Calculated properties

Compound & System & Method & Remark & Energy relative to the polar Pca21 film [meV per formula unit] \\
\hline
tetragonal (P42/nmc) HfO$_2$ co-doped with 6.25 at.% Y and 6.25 at.% Ta (cation basis) & coherent with the (001) plane of the polar phase at -2% biaxial strain, in its own most stable orientation, one SQS supercell (Hf$_{28}$Y$_2$Ta$_2$O$_{64}$) & r2SCAN+rVV10 & this method missed its lab check; the tetragonal cell is distorted, and is tetragonal only on average & 41.2 \\
polar orthorhombic (Pca21) HfO$_2$ with Ca on 6.25% of the cation sites and compensating vacancies on 3.12% of the O sites & coherent with the (111) plane of the polar phase at -2% biaxial strain, in its own most stable orientation, one SQS supercell (Hf$_{30}$Ca$_2$O$_{62}$) & DFT-PBEsol & not checked against measurements & 0.0 \\
O-deficient, Ba-doped monoclinic Hf$_{0.5}$Zr$_{0.5}$O$_2$ (P21/c), 3.12% of cation sites holding Ba and 1.56% of O sites empty for charge neutrality & coherent with the (001) plane of the polar phase at -3% biaxial strain, in its own most stable orientation, one SQS supercell (Zr$_{16}$Hf$_{15}$BaO$_{63}$) & r2SCAN+rVV10 & not checked against measurements & -16.2 \\
monoclinic (P21/c) Hf0.5Zr0.5O2 with Er on 6.25% of the cation sites and compensating vacancies on 1.56% of the O sites & clamped to the polar phase's (001) plane at 0% biaxial strain, in its own lowest orientation, one quasi-random Hf15Zr15Er2O63 cell & DFT (LDA) & not checked against measurements & -26.5 \\
beryllium-doped tetragonal ZrO$_2$ (space group P42/nmc) with Be on 3.12% of its cation sites and compensating vacancies on 1.56% of its O sites & coherent with the (001) plane of the polar phase at 0% biaxial strain, in its own most stable orientation, one SQS supercell (Zr$_{31}$BeO$_{63}$) & DFT (r2SCAN) & the same calculation in r2SCAN+rVV10 missed its lab check; the tetragonal cell has distorted in this method & 2.6 \\
magnesium-doped HfO$_2$, antipolar orthorhombic phase (Pbca), 6.25% of cation sites doped, 3.12% of oxygen sites vacant as compensation & coherent with the (111) plane of the polar phase at +2% biaxial strain, in its own most stable orientation, one SQS supercell (Hf$_{30}$Mg$_2$O$_{62}$) & HSE06 on r2SCAN+rVV10 geometries & not checked against measurements & 4.3 \\
monoclinic (P21/c) Hf0.5Zr0.5O2 with Ti on 12.5% of the cation sites & clamped to the polar phase's (001) plane at 0% biaxial strain, in its own lowest orientation, one quasi-random Hf14Zr14Ti4O64 cell & r2SCAN+rVV10 & not checked against measurements & -37.6 \\
antipolar orthorhombic (Pbca) Hf0.5Zr0.5O2 with Sr on 3.12% of the cation sites and compensating vacancies on 1.56% of the O sites & clamped to the polar phase's (111) plane at 0% biaxial strain, in its own lowest orientation, one quasi-random Zr16Hf15SrO63 cell & r2SCAN+rVV10 & not checked against measurements & -15.3 \\
non-polar orthorhombic Hf$_{0.5}$Zr$_{0.5}$O$_2$ (space group Pbcn) & coherent with the (101) plane of the polar phase at +2% biaxial strain, in its own most stable orientation, one SQS supercell (Hf$_{16}$Zr$_{16}$O$_{64}$) & r2SCAN+rVV10 & not checked against measurements & 67.0 \\
monoclinic P21/c ZrO$_2$ doped with 6.25% Ce on the cation sites & coherent with the (001) plane of the polar phase at +2% biaxial strain, in its own most stable orientation, one SQS supercell (Zr$_{30}$Ce$_2$O$_{64}$) & r2SCAN+rVV10 & not checked against measurements & -51.5 \\
Sn-doped tetragonal Hf$_{0.5}$Zr$_{0.5}$O$_2$ (P42/nmc) with 6.25% of the cation sites substituted & coherent with the (001) plane of the polar phase at 0% biaxial strain, in its own most stable orientation, one SQS supercell (Hf$_{15}$Zr$_{15}$Sn$_2$O$_{64}$) & HSE06 on r2SCAN+rVV10 geometries & the same calculation in r2SCAN+rVV10 missed its lab check & 49.9 \\
monoclinic P21/c HfO$_2$ doped with 6.25% Sn on the cation sites & coherent with the (001) plane of the polar phase at 0% biaxial strain, in its own most stable orientation, one SQS supercell (Hf$_{30}$Sn$_2$O$_{64}$) & DFT-PBEsol & not checked against measurements & -48.3 \\
Ti-doped tetragonal ZrO$_2$ (P42/nmc) with 12.5% of the cation sites substituted & coherent with the (001) plane of the polar phase at 0% biaxial strain, in its own most stable orientation, one SQS supercell (Zr$_{28}$Ti$_4$O$_{64}$) & r2SCAN+rVV10 & this method missed its lab check & 8.0 \\
erbium-doped ZrO$_2$, antipolar orthorhombic phase (Pbca), 6.25% of cation sites doped, 1.56% of oxygen sites vacant as compensation & coherent with the (111) plane of the polar phase at 0% biaxial strain, in its own most stable orientation, one SQS supercell (Zr$_{30}$Er$_2$O$_{63}$) & r2SCAN+rVV10 & not checked against measurements & -9.2 \\
tetragonal Hf$_{0.5}$Zr$_{0.5}$O$_2$ (P42/nmc) whose O sites are 1.56% vacant, uncompensated & coherent with the (001) plane of the polar phase at 0% biaxial strain, in its own most stable orientation, one SQS supercell (Hf$_{16}$Zr$_{16}$O$_{63}$) & DFT (LDA) & the same calculation in r2SCAN+rVV10 missed its lab check & 48.2 \\
lanthanum-doped tetragonal ZrO$_2$ (space group P42/nmc) with La on 6.25% of its cation sites and compensating vacancies on 1.56% of its O sites & coherent with the (111) plane of the polar phase at 0% biaxial strain, in its own most stable orientation, one SQS supercell (Zr$_{30}$La$_2$O$_{63}$) & HSE06 on r2SCAN+rVV10 geometries & the same calculation in r2SCAN+rVV10 missed its lab check & 5.2 \\